Computed values

Task: estimate the BLYP result for Ti₂Ru₂CoCuAl₂ [P4̄m2, #115] (P4̄m2 configuration, 33% heteroatomic pairs) (remark: doubtful: it includes the strain energy of another functional's geometry).
Answer: relative energy vs. the P4̄m2 ordering with 100% heteroatomic pairs -27.39 meV per atom

Task: estimate the BEEF-vdW result for ordered MgHf₀.₅Zr₀.₅RhGa [P4̄m2, #115] (P4̄m2 configuration, 33% heteroatomic pairs) (remark: doubtful).
Answer: relative energy vs. the P4̄m2 ordering with 100% heteroatomic pairs 18.64 meV per atom

Q: What does HSE06 hybrid DFT give for Mn2IrRh2PtAl2 [P-4m2] (P-4m2 order with 67% unlike pairs) (remark: doubtful: it includes the strain energy of another functional's geometry)?
A: The relative energy vs. the P4̄m2 ordering with 100% heteroatomic pairs is 9.628 meV per atom.

Task: estimate the BEEF-vdW result for ordered Hf₀.₅Ti₀.₅NiCuIn [P4̄m2, #115] (P4̄m2 configuration, 33% heteroatomic pairs) (remark: doubtful: it includes the strain energy of another functional's geometry).
Answer: relative energy vs. the P4̄m2 ordering with 100% heteroatomic pairs 59.91 meV per atom